TaMo2B6 (R-3m) | GGA-PBEsol (remark: doubtful: the cell and its end members may not have kept one structure) | energy of mixing from TaB2 and MoB2 in the P6/mmm structure: -12.67 meV/atom